According to HSE06 on r2SCAN geometries, an O atom (bonded to 1 In, 1 Ga and 1 Zn; 2.77 Å from the defect) at an O vacancy holding one H (charge +1; as H on metal; the missing O was bonded to 1 In, 1 Ga and 1 Zn; nearest metals Ga at 2.0 Å, Zn at 2.0 Å, In at 2.5 Å, Zn at 3.2 Å and In at 3.4 Å) in InGaZnO4 in the amorphous state (remark: such values missed their lab check; a learned potential made the glass) has a nuclear quadrupole coupling constant C_Q of ¹⁷O of 4.38 MHz.
At the r²SCAN level, an O atom (bonded to 1 Ga and 3 Zn; 3.23 Å from the defect) at interstitial H (charge +1; as a hydroxyl; nearest metals Zn at 2.5 Å, Zn at 2.6 Å, In at 2.8 Å, Zn at 2.8 Å and Zn at 2.9 Å) in amorphous mixed oxide of indium, gallium and zinc in the atomic proportions 1:1:2 (remark: not checked against measurements; a learned potential made the glass; without the cell's charged background, about 0.2 eV higher per unit of positive charge; with the core hole its sign may differ) shows an initial-state oxygen 1s core-electron binding energy minus its mean value in the film without defects of 0.33 eV and an O 1s BE shift (initial state only, same atom, defective minus pristine) of -0.07 eV.
At the r2SCAN+rVV10 level, Gd-substituted GaN in the layered hexagonal phase, kept flat, with Gd at 25% cation-site occupancy (fully relaxed, single Ga36Gd12N48 SQS) shows a crystal volume per cation-sublattice site of 25.46 Å^3 and a c/a of 1.390.
At the r²SCAN level, Fe_Ga in cubic GaAs (neutral defect with 5 unpaired electrons) shows a nearest-neighbor Fe–As distance (4 As atoms) of 2.43 Å and a spring constant along the Fe–As axis for each of the 4 nearest As atoms of 5.5 eV/Å².